DFT results

compound & space group & theory & remark & result \\
\hline
ZrGe2S2Se4 & C2, No. 5 & rVV10 & without LO-TO splitting & highest zone-center phonon 317 cm-1 \\
Ba2Mg2SeS3 & Pmm2 & r²SCAN & - & hole mass (harmonic mean over directions) 0.657 m_e; highest zone-centre vibration of the computed cell 334.1 cm⁻¹; energy of mixing from BaMgS2 and BaMgSe2 in the Pmmn structure -11.19 meV/atom \\